Calculated properties

Q: What does r2SCAN give for orthorhombic V5Rh6Zn in Immm, no. 71?
A: The volume per atom is 13.5 Å³ per atom.

Task: estimate the r2SCAN result for monoclinic Ti8O2N3 in C2/m, no. 12.
Answer: volume per atom 11.4 Å³ per atom

Q: What does r2SCAN give for monoclinic Na2Cu2CrSe4 in C2/m, no. 12?
A: The volume per atom is 19.9 Å³ per atom.

Task: estimate the r2SCAN result for rhombohedral Rb2AgPu3O12 in R-3m, no. 166.
Answer: volume per atom 17.4 Å³ per atom

Task: estimate the r²SCAN+rVV10 result for KTmGeCl6 in P312.
Answer: volume per atom 29.3 Å³ per atom

Task: estimate the r2SCAN result for tetragonal V3Mn2Ni in P4/mmm, no. 123.
Answer: volume per atom 12.8 Å³ per atom

Task: estimate the r2SCAN result for tetragonal Y2PdZn3Al4 in P-4m2, no. 115.
Answer: volume per atom 18.3 Å³ per atom

Task: estimate the r²SCAN+rVV10 result for tetragonal RaEuCl4 in P4/mmm, no. 123.
Answer: volume per atom 31.0 Å³ per atom

Q: What does r2SCAN give for trigonal FrSm(SeO4)2 in P-3, no. 147?
A: The volume per atom is 20.4 Å³ per atom.

Task: estimate the r²SCAN+rVV10 result for tetragonal Ba2IrGaN in P4/mmm, no. 123.
Answer: volume per atom 25.5 Å³ per atom

Task: estimate the r²SCAN+rVV10 result for triclinic C20H16Cl6N4O4 in P-1, no. 2.
Answer: volume per atom 11.5 Å³ per atom

Q: What does r²SCAN+rVV10 give for orthorhombic Y3Bi2Te in Immm, no. 71?
A: The volume per atom is 30.4 Å³ per atom.